Relaxed structures from a DFT study of these cases:
- a 2-atom Sn cluster on W(110), with half a layer of O in threefold hollows (2×1)
- a single Sn adatom on W(110), with half a layer of O in threefold hollows (2×1)
- a 3-atom Sn cluster on W(110), with half a layer of O in threefold hollows (2×1)
- a 4-atom Sn cluster on W(110), with half a layer of O in threefold hollows (2×1)
- a 5-atom Sn cluster on W(110), with half a layer of O in threefold hollows (2×1)
- a 6-atom Sn cluster on W(110), with half a layer of O in threefold hollows (2×1)

They can include metastable forms and reference structures, such as a clean host or a free molecule. Learned potentials proposed many of the starting structures, and made any amorphous part.

A slab (O8Sn6W64), relaxed in PBEsol with the first 32 atoms held:
78
Lattice="10.9511 0 0 -3.6504 10.3248 0 0 0 26.4" pbc="T T F"
W 0.913 1.291 2
W 3.65 1.291 2
W 6.388 1.291 2
W 9.126 1.291 2
W 0 3.872 2
W 2.738 3.872 2
W 5.476 3.872 2
W 8.213 3.872 2
W -0.913 6.453 2
W 1.825 6.453 2
W 4.563 6.453 2
W 7.301 6.453 2
W -1.825 9.034 2
W 0.913 9.034 2
W 3.65 9.034 2
W 6.388 9.034 2
W 0 0 4.235
W 2.738 0 4.235
W 5.476 0 4.235
W 8.213 0 4.235
W -0.913 2.581 4.235
W 1.825 2.581 4.235
W 4.563 2.581 4.235
W 7.301 2.581 4.235
W -1.825 5.162 4.235
W 0.913 5.162 4.235
W 3.65 5.162 4.235
W 6.388 5.162 4.235
W -2.738 7.744 4.235
W 0 7.744 4.235
W 2.738 7.744 4.235
W 5.476 7.744 4.235
W 3.632 1.3 6.423
W 6.397 1.302 6.45
W 2.724 3.89 6.426
W 1.809 6.472 6.428
W 0.896 9.046 6.435
W 0.908 1.308 6.486
W 9.117 1.307 6.478
W -0.008 3.891 6.487
W 5.476 3.876 6.476
W 8.207 3.885 6.473
W -0.933 6.47 6.469
W 4.545 6.461 6.469
W 7.288 6.456 6.474
W -1.847 9.043 6.502
W 3.65 9.048 6.489
W 6.38 9.045 6.472
W 5.364 0.12 8.599
W 4.469 2.675 8.605
W 3.551 5.258 8.597
W -0.023 7.669 8.643
W 10.87 0.097 8.717
W 1.848 2.546 8.653
W 7.271 2.527 8.694
W 9.944 2.657 8.741
W 0.923 5.125 8.655
W 6.397 5.128 8.725
W 9.037 5.253 8.694
W 5.432 7.676 8.677
W 2.613 7.818 8.671
W -0.887 10.296 8.691
W 4.559 10.277 8.717
W 8.125 7.847 8.753
O 6.826 0.842 9.94
O 1.518 0.949 9.905
O 5.811 3.444 9.855
O 0.61 3.543 9.867
O 4.972 6.001 9.851
O -0.402 6.056 9.866
O 4.035 8.598 9.876
O -1.245 8.641 9.952
Sn 6.668 8.693 11.039
Sn 0.972 9.122 10.992
Sn 8.436 3.863 11.088
Sn 10.062 1.386 11.282
Sn 6.901 1.396 12.062
Sn 5.435 9.99 13.314
